Calculated properties

compound & symmetry & system & method & remark & result \\
\hline
Ta2AlC MAX phase & - & Li_{Ta} defect, substitution level 1/16 & optB86b-vdW & - & N(E) within ~0.4 eV of EF 0.307 states/eV per atom \\
IrNiSi & P4/nmm & Si_{Ni}[0] defect, 24-atom host supercell & MS-B86bl & - & N(E) within ~0.4 eV of EF 0.596 states/eV per atom \\
Zr7C3N4 & Cm & P_{N} defect (site 2 of 4), substitution level 1/12 & DFT-PBEsol & - & N(E) within ~0.4 eV of EF 0.255 states/eV per atom \\
CaSc4Ga5 & P4/mmm & - & DFT-r2SCAN & - & N(E) within ~0.4 eV of EF 0.512 states/eV per atom \\
VF3 & Pm-3m & neutral vanadium self-interstitial, 32-atom host supercell & DFT-r2SCAN & doubtful & N(E) within ~0.4 eV of EF 0.659 states/eV per atom; spin polarisation in the vicinity of the Fermi level 100 %; net magnetic moment of the simulation cell (spin only) 21 μ_B; largest atomic spin magnetic moment 2.835 μ_B \\
Ta3NbV2C3 & Cm & neutral V interstitial, 27-atom cell & DFT-r2SCAN & - & N(E) within ~0.4 eV of EF 0.406 states/eV per atom \\
AuSn3 & C2 & - & DFT (LDA) & - & N(E) within ~0.4 eV of EF 0.447 states/eV per atom \\
Ba5As2 & C2/c & Sr_{Ba} defect (4-fold site), 10% Sr substitution & DFT (LDA) & - & N(E) within ~0.4 eV of EF 1.009 states/eV per atom \\